1. clean Ge(111)-2x2, adatom model, reaction SnCl4(g) → SnCl3* + Cl* (dissociative adsorption; SnCl3 goes to the Ge rest atom and Cl to the Ge adatom) at an adatom and the nearest rest atom (bare Ge and bare Ge), 1.66 nm² slab cell: rev-vdW-DF2//r²SCAN+rVV10 (remark: r2SCAN+rVV10 missed its lab check on barriers) transition-state energy relative to the adsorbed state 0.03 eV, TS energy vs. separated reactants -1.07 eV, reverse activation barrier E_a(rev) 0.75 eV
2. β-Si3N4(0001) with NH2 and NH coverages of 6.0 and 6.0 nm⁻², etch step (*N)SnF3 + HF(g) + H2O(g) → *NH + H2O(g) + SnF4(g) (HF breaking the last Sn-N back bond, with H2O as the proton's relay; once the site has reacted with 2 HF; Sn in place of the reacting Si atom; the site also has a dative bond to *NH; the site also has a dative bond to *NH2), periodic slab with a lateral area of 1.50 nm²: HSE06-D3(BJ)//r²SCAN+rVV10 with a ωB97M-V cluster correction (remark: r2SCAN+rVV10 missed its lab check on barriers; a higher saddle may lie on the way; a proton is already shared or passed in the adsorbed state; the saddle covers only part of the step) intrinsic activation barrier (referenced to the adsorbed reactants) 1.45 eV
3. (110)-oriented silicon in which every top surface atom carries one H atom, etch step (*Si)(*SiH)2Si(OH) + HF(g) → (*SiH)2SiF(OH) + *SiH (HF breaking the Si-Si back bond), periodic slab with a lateral area of 1.25 nm²: HSE06-D3(BJ)//r²SCAN+rVV10 with a CCSD(T) cluster correction (remark: r2SCAN+rVV10 missed its lab check on barriers) intrinsic activation barrier (referenced to the adsorbed reactants) 2.26 eV, E_TS (relative to separated reactants) 1.87 eV, backward barrier 2.76 eV
4. amorphous SiO2 with 1.4 free OH per nm², etch step (*O)3Si(OH) + HF(g) → (*O)2SiF(OH) + *OH (HF breaking the Si-O back bond, with a neighbouring group of the surface as the proton's relay), at the Si that starts bonded to O at 1.62, O at 1.64, O at 1.64 and O at 1.66 Å, whose 1.64 Å bond breaks, 1.45 nm² cell: HSE06-D3(BJ)//r²SCAN+rVV10 (remark: r2SCAN+rVV10 missed its lab check on barriers; one patch of a glass that a learned potential made; one site of one small amorphous model; other bonds change too; the surface is metastable, as it has a lower form) intrinsic activation barrier (referenced to the adsorbed reactants) 1.63 eV, E_TS (relative to separated reactants) 1.05 eV, backward barrier 2.05 eV